When IrB [#194] is calculated with DFT (PBEsol) (remark: without LO-TO splitting), the highest optical phonon frequency at Γ is 663 cm-1.